First-principles data

* α-cristobalite SiO$_2$(101) surface with a single-silanol density of 4.9 nm⁻², reaction O-SiH2Me* + O3 → O-SiHMe(OOOH)* (oxidant's insertion; following O-H* + SiH3Me → O-SiH2Me* + H2; the grafted Si is bonded to one O of the surface), A = 1.63 nm² per surface cell: r2SCAN+rVV10 length of the new Si-O bond in the product 1.69 Å, length of the new H-O bond in the product 0.97 Å